When zinc-blende Ga0.75Sc0.25N with charge-compensating vacancies on 4.17% of the cation sublattice and 4.17% of the N sublattice (0 GPa, Ga34Sc12N46 quasirandom supercell, single configuration) is calculated with r2SCAN (remark: the same calculation in HSE06 missed its lab check), the calculated E_gap (counting any defect levels) is 1.15 eV.
We ran r2SCAN+rVV10 on ZrO2 (polar orthorhombic Pca2₁) doped with Ba on 3.12% of the cation sublattice and charge-balanced by vacancies on 1.56% of O sites (lattice-matched to the polar phase's (111) plane under -2% biaxial strain, own minimum-energy orientation, cation disorder from a single Zr31BaO63 SQS) (remark: not checked against measurements) and found that its calculated E_gap (counting any defect levels) is 4.19 eV.
We ran HSE06 on r2SCAN+rVV10 geometries on AlN in the flat-layer P6_3/mmc-type hexagonal structure (planarity imposed), with Mg on 12.5% and Mo on 4.17% of cation sites (0 GPa, Al40Mg6Mo2N48 quasirandom supercell, single configuration) (remark: this method missed its lab check) and found that its calculated E_gap (counting any defect levels) is 1.31 eV.
We ran HSE06 on r2SCAN+rVV10 geometries on defective TiO2 (structure type α-PbO2) with 1 O missing and 2 Ti substituted by Y in 8 f.u. (relaxed to zero stress, lowest-energy configuration sampled, SG P1) (remark: not checked against measurements; the α-PbO2-type cell is probably only metastable; the α-PbO2-type cell is partly reconstructed; the α-PbO2-type cell's phonons weren't tested) and found that its calculated E_gap is 4.57 eV.
When rutile-type TiO2 with 2 substitutional Er on the Ti sublattice and 1 vacancy on the O sublattice per 8-formula-unit cell (stress-free Imm2 phase, lowest-energy configuration sampled) is calculated with PBEsol (remark: not checked against measurements; 4f levels left out), the calculated E_gap is 2.55 eV.
We ran HSE06 on r2SCAN+rVV10 geometries on ZrO2 (polar orthorhombic Pca2₁) doped with In on 6.25% of the cation sublattice and charge-balanced by vacancies on 1.56% of O sites (0 GPa, Zr30In2O63 quasirandom supercell, single configuration) (remark: not checked against measurements) and found that its calculated E_gap (counting any defect levels) is 4.95 eV.
When wurtzite AlN with Li on 12.5% of the cation sites and Hf on 25% of the cation sites (stress-free, one quasi-random Al30Hf12Li6N48 cell) is calculated with r2SCAN+rVV10 (remark: the same calculation in HSE06 missed its lab check), the calculated E_gap (counting any defect levels) is 2.05 eV.
We ran HSE06 on r2SCAN+rVV10 geometries on a 5-layer stack of BN in Ab Bc Ab Ba Ac stacking (stacking sequence read from the bottom up, capital letters denote anions) (remark: not checked against measurements) and found that its calculated E_gap is 5.64 eV.
We ran HSE06 on r2SCAN+rVV10 geometries on GaN in the flat-layer P6_3/mmc-type hexagonal structure (planarity imposed), 8.33% of cation sites occupied by La (film constrained in plane to the (0001) net of the wurtzite phase, equibiaxial strain 0%, alloy modeled by one Ga44La4N48 SQS) (remark: this method missed its lab check) and found that its calculated E_gap (counting any defect levels) is 2.83 eV.
When wurtzite BeO with Zn on 4.17% of the cation sites (stress-free, one quasi-random Be46Zn2O48 cell) is calculated with HSE06 (remark: this method missed its lab check), the calculated E_gap (counting any defect levels) is 8.61 eV.
When O-deficient, Mg-doped monoclinic ZrO2 (P21/c), 3.12% of cation sites holding Mg and 1.56% of O sites empty for charge neutrality (lattice-matched to the polar phase's (001) plane under -2% biaxial strain, own minimum-energy orientation, cation disorder from a single Zr31MgO63 SQS) is calculated with HSE06 on r2SCAN+rVV10 geometries (remark: not checked against measurements), the calculated E_gap (counting any defect levels) is 5.24 eV.
We ran HSE06 on r2SCAN+rVV10 geometries on the tetragonal (P42/nmc) phase of HfO2 doped with Sc on 6.25% of cation sites, with 1.56% of the O sites vacant for charge compensation (lattice-matched to the polar phase's (111) plane under 0% biaxial strain, own minimum-energy orientation, cation disorder from a single Hf30Sc2O63 SQS) (remark: not checked against measurements; the tetragonal cell is distorted, and is tetragonal only on average) and found that its calculated E_gap (counting any defect levels) is 5.86 eV.
When rs-AlN with 12.5 cation% Be and 12.5 cation% Si (0 GPa, Al36Be6Si6N48 quasirandom supercell, single configuration) is calculated with HSE06 on r2SCAN+rVV10 geometries (remark: this method missed its lab check), the calculated E_gap (counting any defect levels) is 5.18 eV.
We ran HSE06 on r2SCAN+rVV10 geometries on O-deficient, Al-doped monoclinic Hf0.5Zr0.5O2 (P21/c), 12.5% of cation sites holding Al and 3.12% of O sites empty for charge neutrality (0 GPa, Hf14Zr14Al4O62 quasirandom supercell, single configuration) (remark: not checked against measurements) and found that its calculated E_gap (counting any defect levels) is 5.35 eV.
When the tetragonal (P42/nmc) phase of Hf0.5Zr0.5O2 doped with Y on 18.8% of cation sites, with 4.69% of the O sites vacant for charge compensation (0 GPa, Hf13Zr13Y6O61 quasirandom supercell, single configuration) is calculated with HSE06 on r2SCAN+rVV10 geometries (remark: not checked against measurements; the tetragonal cell is distorted, and is tetragonal only on average; nearer to cubic than to tetragonal), the calculated E_gap (counting any defect levels) is 5.58 eV.
We ran HSE06 on r2SCAN+rVV10 geometries on polar orthorhombic (Pca21) HfO2 ((111) film at +1% biaxial strain, uniform polarization reversal through the tetragonal structure) and found that its calculated E_gap (at the transition state) is 6.42 eV.
We ran r2SCAN+rVV10 on monolayer GaSe-type AlS on a polar monolayer of CuInP2S6 (√3×√3 on 1×1 cells, rotated by 30°, the polar layer strained to fit, the polar layer's dipole towards GaSe-type AlS, which lies on its side with the Cu) (remark: not checked against measurements) and found that its calculated E_gap is 1.99 eV.
When rutile-type TiO2 with 2 substitutional Sc on the Ti sublattice and 1 vacancy on the O sublattice per 8-formula-unit cell (lowest-energy ordering sampled, (110) thin film, biaxial misfit strain of +2%, Imm2 structure) is calculated with HSE06 on r2SCAN+rVV10 geometries (remark: not checked against measurements; for one orientation of the dopants), the calculated E_gap is 3.75 eV.
When the tetragonal (P42/nmc) phase of Hf0.5Zr0.5O2 doped with Ga on 12.5% of cation sites, with 3.12% of the O sites vacant for charge compensation (lattice-matched to the polar phase's (111) plane under -2% biaxial strain, own minimum-energy orientation, cation disorder from a single Hf14Zr14Ga4O62 SQS) is calculated with HSE06 on r2SCAN+rVV10 geometries (remark: not checked against measurements; the tetragonal cell is distorted, and is tetragonal only on average), the calculated E_gap (counting any defect levels) is 5.47 eV.
When HfO2 in the monoclinic P21/c phase with cation-site fractions of 6.25% Y and 3.12% Ti and a compensating O-site vacancy fraction of 1.56% (0 GPa, Hf29Y2TiO63 quasirandom supercell, single configuration) is calculated with r2SCAN (remark: not checked against measurements), the calculated E_gap (counting any defect levels) is 3.03 eV.
We ran HSE06 on r2SCAN+rVV10 geometries on O-deficient, Ba-doped monoclinic Hf0.5Zr0.5O2 (P21/c), 3.12% of cation sites holding Ba and 1.56% of O sites empty for charge neutrality (lattice-matched to the polar phase's (001) plane under -3% biaxial strain, own minimum-energy orientation, cation disorder from a single Zr16Hf15BaO63 SQS) (remark: not checked against measurements) and found that its calculated E_gap (counting any defect levels) is 5.30 eV.
When PbTiO3 with the defect pyrochlore structure (stress-free, space group Cc) is calculated with HSE06 on r2SCAN+rVV10 geometries (remark: not checked against measurements; the defect-pyrochlore cell's phonons weren't tested), the calculated E_gap is 3.59 eV.
We ran rev-vdW-DF2 with spin-orbit coupling on a vertical stack of monolayer WS2 (top) and polar monolayer CuInP2S6 (bottom) (2×2/1×1 stacking, polar layer strained to match, polarization pointing toward WS2 on its Cu side) (remark: not checked against measurements) and found that its calculated E_gap is 0.89 eV.
We ran HSE06 on r2SCAN+rVV10 geometries on tetragonal (P42/nmc) ZrO2 with Gd on 12.5% of the cation sites and compensating vacancies on 3.12% of the O sites (clamped to the polar phase's (111) plane at +2% biaxial strain, in its own lowest orientation, one quasi-random Zr28Gd4O62 cell) (remark: not checked against measurements; the tetragonal cell is distorted, and is tetragonal only on average; 4f levels left out) and found that its calculated E_gap (counting any defect levels) is 5.48 eV.